mBJ gives BeTe in F-43m (-1% uniaxial strain along [111]) a mean electron mass of 0.40 m_e. revPBE+D3(BJ) predicts that cassiterite (stannic oxide) (ε_biax = -1.5% in the (001) plane) has a mean electron mass of 0.14 m_e. When unstrained SnO2 (P42/mnm) is measured, the electron mass is 0.3 m_e (density-of-states). MS2 gives O3-NaRhO2 (ε_biax = -3% in the (0001) plane) a mean electron mass of 0.77 m_e. DFT-r2SCAN gives GaAlN2 in P3m1 (+2% biaxial strain in the (11-20) plane, other dimensions held) a mean electron mass of 0.23 m_e. DFT-PBE predicts that YGaN2 in P-4m2 has a mean electron mass of 0.22 m_e. DFT (LDA) gives Mg3STe2 in I-4m2 a mean electron mass of 0.20 m_e. DFT-r2SCAN gives zinc-blende carborundum (-2.4% strain along [110], no Poisson relaxation) a mean electron mass of 0.29 m_e. Experiment gives unstrained SiC (zincblende, F-43m) an electron mass of 0.31 m_e. DFT-PBE predicts that rock-salt calcia in Fm-3m has a mean electron mass of 0.58 m_e. As measured, CaO (phase not stated) has an electron mass of 0.68 m_e (700 to 800 K, polaron, Hall mobility).